DFT results

compound  symmetry  system  method  remark  result
cubic TaN  #225  suspended (100)-oriented film, 3.08 nm in thickness,, 14 atomic layers, 300 K, current along [011]  RPBE on rescaled r2SCAN geometries  not checked against measurements; partly reconstructed from the ideal cut  width-normalized ballistic conductance at ΔEF = -0.2 eV 55.6 G₀/nm; width-normalized ballistic conductance at ΔEF = -0.1 eV 58.0 G₀/nm; width-normalized ballistic conductance at ΔEF = +0.1 eV 59.2 G₀/nm; width-normalized ballistic conductance at ΔEF = +0.2 eV 58.6 G₀/nm
orthorhombic RhSi  #62  suspended (010)-oriented film, 0.93 nm in thickness,, 6 atomic layers, 300 K, current along [001]  PBEsol on rescaled r2SCAN geometries  not checked against measurements  ballistic conductance divided by width (Gb/W) 2.31 G₀/nm; ballistic electrical conductance divided by cross-section area 0.194 ×10¹⁵ S/m²; ratio of ballistic conductance per cross-sectional area to that of the bulk 0.808; conductivity relative to bulk at the same constant relaxation time 0.439
VSi2  P6222  free-standing 0.74 nm thick (10-11) film, 16 atomic layers, both faces Si-terminated and cut 0.60 Å above the next Si layer, 300 K, current along [11-2-3]  RPBE on rescaled r2SCAN geometries  not checked against measurements; functionals differ widely on its moments  ballistic conductance divided by width (Gb/W) 2.59 G₀/nm; ballistic electrical conductance divided by cross-section area 0.268 ×10¹⁵ S/m²; ratio of ballistic conductance per cross-sectional area to that of the bulk 0.599; conductivity relative to bulk at the same constant relaxation time 0.246; G↑/(G↑ + G↓) in the ballistic limit (↑ = majority spin) 49 %
hexagonal TaSi2  #180  suspended (0001)-oriented film, 1.75 nm in thickness,, 8 atomic layers, 300 K, current along [11-20]  PBEsol + non-self-consistent spin-orbit coupling on rescaled r2SCAN geometries  not checked against measurements  width-normalized ballistic conductance at ΔEF = -0.2 eV 9.53 G₀/nm; width-normalized ballistic conductance at ΔEF = -0.1 eV 10.4 G₀/nm; width-normalized ballistic conductance at ΔEF = +0.1 eV 9.86 G₀/nm; width-normalized ballistic conductance at ΔEF = +0.2 eV 9.64 G₀/nm
Pt2Al3  P-3m1  free-standing 0.63 nm thick (01-12) film, 9 atomic layers, 300 K, current along [2-1-10]  PBEsol on rescaled r2SCAN geometries  not checked against measurements  ballistic conductance divided by width (Gb/W) 4.48 G₀/nm; ballistic electrical conductance divided by cross-section area 0.548 ×10¹⁵ S/m²; ratio of ballistic conductance per cross-sectional area to that of the bulk 1.13; conductivity relative to bulk at the same constant relaxation time 0.795
hexagonal MoP  #187  suspended (0001)-oriented film, 3.02 nm in thickness,, 19 atomic layers, both faces Mo-terminated, with 5.5 N atoms/nm² adsorbed in an ordered layer on the top face, 300 K, current along [1-100]  PBEsol + non-self-consistent spin-orbit coupling on rescaled r2SCAN geometries  not checked against measurements  width-normalized ballistic conductance at ΔEF = -0.2 eV 20.3 G₀/nm; width-normalized ballistic conductance at ΔEF = -0.1 eV 20.2 G₀/nm; width-normalized ballistic conductance at ΔEF = +0.1 eV 19.4 G₀/nm; width-normalized ballistic conductance at ΔEF = +0.2 eV 18.9 G₀/nm
Rh  Fm-3m  free-standing 2.96 nm thick (110) film, 22 atomic layers, 300 K, current along [001]  PBEsol on rescaled r2SCAN geometries  not checked against measurements; functionals differ widely on its moments  width-normalized ballistic conductance at ΔEF = -0.2 eV 49.6 G₀/nm; width-normalized ballistic conductance at ΔEF = -0.1 eV 53.5 G₀/nm; width-normalized ballistic conductance at ΔEF = +0.1 eV 62.6 G₀/nm; width-normalized ballistic conductance at ΔEF = +0.2 eV 69.4 G₀/nm
cubic Nb3Al  #223  suspended (111)-oriented film, 1.09 nm in thickness,, 15 atomic layers, both faces Al-terminated, 300 K, current along [1-21]  RPBE on rescaled r2SCAN geometries  not checked against measurements  ballistic conductance divided by width (Gb/W) 3.23 G₀/nm; ballistic electrical conductance divided by cross-section area 0.228 ×10¹⁵ S/m²; ratio of ballistic conductance per cross-sectional area to that of the bulk 0.228; conductivity relative to bulk at the same constant relaxation time 0.110
tetragonal TaAs  #109  suspended (001)-oriented film, 1.17 nm in thickness,, 8 atomic layers, unlike faces with the top one Ta-terminated, with 8.4 N atoms/nm² adsorbed in an ordered layer on the top face, 300 K, current along the less conductive in-plane <100> axis  PBEsol + non-self-consistent spin-orbit coupling on rescaled r2SCAN geometries  not checked against measurements  ballistic conductance divided by width (Gb/W) 5.12 G₀/nm; ballistic electrical conductance divided by cross-section area 0.340 ×10¹⁵ S/m²; ratio of ballistic conductance per cross-sectional area to that of the bulk 10.3; conductivity relative to bulk at the same constant relaxation time 8.93
cubic RhAl  #221  suspended (111)-oriented film, 0.43 nm in thickness,, 5 atomic layers, both faces Al-terminated, 300 K, current along [10-1]  PBEsol on rescaled r2SCAN geometries  not checked against measurements  ballistic conductance divided by width (Gb/W) 3.29 G₀/nm; ballistic electrical conductance divided by cross-section area 0.595 ×10¹⁵ S/m²; ratio of ballistic conductance per cross-sectional area to that of the bulk 1.41; conductivity relative to bulk at the same constant relaxation time 0.819
tetragonal MoSi2  #139  suspended (101)-oriented film, 1.19 nm in thickness,, 12 atomic layers, both faces Si-terminated and cut 0.99 Å above the next Mo layer, with 7.4 F atoms/nm² adsorbed in an ordered layer on the top face, 300 K, current along [1-1-1]  PBEsol on rescaled r2SCAN geometries  not checked against measurements  ballistic conductance divided by width (Gb/W) 3.77 G₀/nm; ballistic electrical conductance divided by cross-section area 0.247 ×10¹⁵ S/m²; ratio of ballistic conductance per cross-sectional area to that of the bulk 1.59; conductivity relative to bulk at the same constant relaxation time 0.806; ballistic conductance normalized to the clean-film value in the same crystallographic direction 0.595
cubic AuAl2  #225  suspended (110)-oriented film, 2.34 nm in thickness,, 11 atomic layers, 300 K, current along [1-10]  r2SCAN  not checked against measurements  ballistic conductance divided by width (Gb/W) 18.8 G₀/nm; ballistic electrical conductance divided by cross-section area 0.625 ×10¹⁵ S/m²; ratio of ballistic conductance per cross-sectional area to that of the bulk 0.878; conductivity relative to bulk at the same constant relaxation time 0.773
Cu3Al  Pmmn  free-standing 1.34 nm thick (001) film, with the a axis shorter than b, 12 atomic layers, both faces Al/Cu-terminated and cut 0.77 Å above the next Cu layer, 300 K, current along [100]  r2SCAN  not checked against measurements  width-normalized ballistic conductance at ΔEF = -0.2 eV 14.3 G₀/nm; width-normalized ballistic conductance at ΔEF = -0.1 eV 14.7 G₀/nm; width-normalized ballistic conductance at ΔEF = +0.1 eV 15.5 G₀/nm; width-normalized ballistic conductance at ΔEF = +0.2 eV 15.1 G₀/nm
orthorhombic NiSi  #62  suspended (100)-oriented film, 1.28 nm in thickness,, 20 atomic layers, both faces Si-terminated and cut 0.87 Å above the next Ni layer, with 5.4 N atoms/nm² adsorbed in an ordered layer on the top face, 300 K, current along [001]  r2SCAN  not checked against measurements; partly reconstructed from the ideal cut; magnetic here, unlike the bulk, perhaps spuriously; functionals differ widely on its moments  ballistic conductance divided by width (Gb/W) 5.00 G₀/nm; ballistic electrical conductance divided by cross-section area 0.303 ×10¹⁵ S/m²; ratio of ballistic conductance per cross-sectional area to that of the bulk 0.603; conductivity relative to bulk at the same constant relaxation time 0.268; G↑/(G↑ + G↓) in the ballistic limit (↑ = majority spin) 50 %; ballistic conductance normalized to the clean-film value in the same crystallographic direction 0.793
tetragonal Os2Al3  #139  suspended (101)-oriented film, 0.36 nm in thickness,, 6 atomic layers, both faces Al-terminated and cut 0.59 Å above the next Al layer, 300 K, current along [1-1-1]  PBEsol on rescaled r2SCAN geometries  not checked against measurements  width-normalized ballistic conductance at ΔEF = -0.2 eV 1.06 G₀/nm; width-normalized ballistic conductance at ΔEF = -0.1 eV 1.09 G₀/nm; width-normalized ballistic conductance at ΔEF = +0.1 eV 1.42 G₀/nm; width-normalized ballistic conductance at ΔEF = +0.2 eV 1.06 G₀/nm
cubic CoSi2  #225  suspended (110)-oriented film, 1.13 nm in thickness,, 6 atomic layers, with 5 Cl atoms/nm² adsorbed in an ordered layer on the top face, 300 K, current along [1-10]  PBEsol on rescaled r2SCAN geometries  not checked against measurements  width-normalized ballistic conductance at ΔEF = -0.2 eV 7.11 G₀/nm; width-normalized ballistic conductance at ΔEF = -0.1 eV 7.89 G₀/nm; width-normalized ballistic conductance at ΔEF = +0.1 eV 9.02 G₀/nm; width-normalized ballistic conductance at ΔEF = +0.2 eV 9.24 G₀/nm
Ru  P63/mmc  free-standing 1.17 nm thick (10-10) film, 10 atomic layers, both faces Ru-terminated and cut 0.78 Å above the next layer, with 8.7 H atoms/nm² adsorbed in an ordered layer on the top face, 300 K, current along [1-210]  r2SCAN  not checked against measurements; magnetic here, unlike the bulk, perhaps spuriously; functionals differ widely on its moments  width-normalized ballistic conductance at ΔEF = -0.2 eV 19.1 G₀/nm; width-normalized ballistic conductance at ΔEF = -0.1 eV 19.0 G₀/nm; width-normalized ballistic conductance at ΔEF = +0.1 eV 19.4 G₀/nm; width-normalized ballistic conductance at ΔEF = +0.2 eV 19.4 G₀/nm
cubic ZrN  #225  suspended (110)-oriented film, 1.13 nm in thickness,, 7 atomic layers, 300 K, current along [001]  PBEsol on rescaled r2SCAN geometries  not checked against measurements  ballistic conductance divided by width (Gb/W) 12.1 G₀/nm; ballistic electrical conductance divided by cross-section area 0.835 ×10¹⁵ S/m²; ratio of ballistic conductance per cross-sectional area to that of the bulk 0.789; conductivity relative to bulk at the same constant relaxation time 0.545; G↑/(G↑ + G↓) in the ballistic limit (↑ = majority spin) 51 %
orthorhombic TiSi2  #70  suspended (111)-oriented film, 1.24 nm in thickness,, with a the shortest axis and c the longest, 20 atomic layers, both faces Si-terminated and cut 0.28 Å above the next Si layer, with 4.4 H atoms/nm² adsorbed in an ordered layer on the top face, 300 K, current along [10-1]  r2SCAN  not checked against measurements  ballistic conductance divided by width (Gb/W) 5.51 G₀/nm; ballistic electrical conductance divided by cross-section area 0.344 ×10¹⁵ S/m²; ratio of ballistic conductance per cross-sectional area to that of the bulk 0.591; conductivity relative to bulk at the same constant relaxation time 0.315
tetragonal TaP  #109  suspended (112)-oriented film, 3.04 nm in thickness,, 28 atomic layers, unlike faces with the top one Ta-terminated, 300 K, current along [1-10]  PBEsol on rescaled r2SCAN geometries  not checked against measurements; functionals differ widely on its moments  ballistic conductance divided by width (Gb/W) 4.44 G₀/nm; ballistic electrical conductance divided by cross-section area 0.114 ×10¹⁵ S/m²; ratio of ballistic conductance per cross-sectional area to that of the bulk 2.10; conductivity relative to bulk at the same constant relaxation time 0.765
orthorhombic PdSi  #62  suspended (010)-oriented film, 1.38 nm in thickness,, 8 atomic layers, 300 K, current along [001]  PBEsol on rescaled r2SCAN geometries  not checked against measurements  ballistic conductance divided by width (Gb/W) 5.45 G₀/nm; ballistic electrical conductance divided by cross-section area 0.308 ×10¹⁵ S/m²; ratio of ballistic conductance per cross-sectional area to that of the bulk 0.665; conductivity relative to bulk at the same constant relaxation time 0.353
tetragonal NbP  #109  suspended (100)-oriented film, 0.67 nm in thickness,, 4 atomic layers, with 2.6 N atoms/nm² adsorbed in an ordered layer on the top face, 300 K, current along [001]  r2SCAN  not checked against measurements; magnetic here, unlike the bulk, perhaps spuriously; functionals differ widely on its moments  width-normalized ballistic conductance at ΔEF = -0.2 eV 1.30 G₀/nm; width-normalized ballistic conductance at ΔEF = -0.1 eV 1.67 G₀/nm; width-normalized ballistic conductance at ΔEF = +0.1 eV 2.14 G₀/nm; width-normalized ballistic conductance at ΔEF = +0.2 eV 1.96 G₀/nm
Cu2Al3  P-3m1  free-standing 2.91 nm thick (10-10) film, 25 atomic layers, both faces Al-terminated, 300 K, current along [0001]  RPBE on rescaled r2SCAN geometries  not checked against measurements  ballistic conductance divided by width (Gb/W) 15.0 G₀/nm; ballistic electrical conductance divided by cross-section area 0.391 ×10¹⁵ S/m²; ratio of ballistic conductance per cross-sectional area to that of the bulk 0.637; conductivity relative to bulk at the same constant relaxation time 0.397
tetragonal NbAs  #109  suspended (001)-oriented film, 2.95 nm in thickness,, 20 atomic layers, unlike faces with the top one Nb-terminated, with 8.3 H atoms/nm² adsorbed in an ordered layer on the top face, 300 K, current along the less conductive in-plane <100> axis  PBEsol + non-self-consistent spin-orbit coupling on rescaled r2SCAN geometries  not checked against measurements; functionals differ widely on its moments  width-normalized ballistic conductance at ΔEF = -0.2 eV 11.3 G₀/nm; width-normalized ballistic conductance at ΔEF = -0.1 eV 10.2 G₀/nm; width-normalized ballistic conductance at ΔEF = +0.1 eV 4.79 G₀/nm; width-normalized ballistic conductance at ΔEF = +0.2 eV 4.59 G₀/nm